compound	space group	method	result
CsTb2Ag3Te5	Cmcm	r2SCAN+rVV10	average net Bader charge per Cs atom 0.77 e; average net Bader charge per Ag atom 0.12 e; average net Bader charge per Tb atom 1.77 e; average net Bader charge per Te atom -0.93 e
Mo2Ta5Ti5	C2/m, monoclinic	DFT-r2SCAN	average net Bader charge per Ti atom 0.99 e; average net Bader charge per Ta atom -0.42 e; average net Bader charge per Mo atom -1.43 e
La5CoAg2	Pbam	DFT-r2SCAN	average net Bader charge per La atom 0.98 e; average net Bader charge per Co atom -1.64 e; average net Bader charge per Ag atom -1.63 e
CuPtBaSb2	P4/nmm, tetragonal	DFT-r2SCAN	average net Bader charge per Ba atom 1.30 e; average net Bader charge per Pt atom -1.10 e; average net Bader charge per Cu atom -0.06 e; average net Bader charge per Sb atom -0.07 e
Tl3Er5	I4/mcm, tetragonal	DFT-r2SCAN	average net Bader charge per Er atom 1.30 e; average net Bader charge per Tl atom -2.11 e
In3Zn3Hf2	Pmmm, orthorhombic	DFT-r2SCAN	average net Bader charge per Hf atom 1.24 e; average net Bader charge per Zn atom -0.40 e; average net Bader charge per In atom -0.43 e
RhZn2O4	P4122, tetragonal	DFT-r2SCAN	average net Bader charge per Zn atom 1.36 e; average net Bader charge per Rh atom 1.61 e; average net Bader charge per O atom -1.08 e
Ga4ZnAg3Sr2	P-4m2, tetragonal	DFT-r2SCAN	average net Bader charge per Sr atom 1.40 e; average net Bader charge per Ag atom -0.69 e; average net Bader charge per Zn atom -0.17 e; average net Bader charge per Ga atom -0.14 e
K3NaS2O6	P-3m1, trigonal	DFT-r2SCAN	average net Bader charge per K atom 0.86 e; average net Bader charge per Na atom 0.90 e; average net Bader charge per S atom 2.56 e; average net Bader charge per O atom -1.43 e
ZnPt6Mg5	Cmmm, orthorhombic	DFT-r2SCAN	average net Bader charge per Mg atom 1.63 e; average net Bader charge per Pt atom -1.45 e; average net Bader charge per Zn atom 0.55 e
Y4SnSbTe2	P2/m	r2SCAN+rVV10	average net Bader charge per Y atom 1.70 e; average net Bader charge per Sn atom -2.01 e; average net Bader charge per Sb atom -1.84 e; average net Bader charge per Te atom -1.47 e
Ca3ZnAl3	C2/m	DFT-r2SCAN	average net Bader charge per Ca atom 1.33 e; average net Bader charge per Zn atom -1.24 e; average net Bader charge per Al atom -0.91 e
AcCeTl2S4	P2/m, monoclinic	r2SCAN+rVV10	average net Bader charge per Tl atom 0.59 e; average net Bader charge per Ce atom 1.88 e; average net Bader charge per Ac atom 2.05 e; average net Bader charge per S atom -1.28 e
Pt3Rh3Co2	Pmmm, orthorhombic	DFT-r2SCAN	average net Bader charge per Co atom 0.65 e; average net Bader charge per Rh atom -0.02 e; average net Bader charge per Pt atom -0.42 e
Sc8As3Te4Se	R-3m, rhombohedral	DFT-r2SCAN	average net Bader charge per Sc atom 1.59 e; average net Bader charge per As atom -1.94 e; average net Bader charge per Te atom -1.34 e; average net Bader charge per Se atom -1.57 e
CuTiVS4	Pmma	DFT-r2SCAN	average net Bader charge per Cu atom 0.62 e; average net Bader charge per Ti atom 1.84 e; average net Bader charge per V atom 1.53 e; average net Bader charge per S atom -1.00 e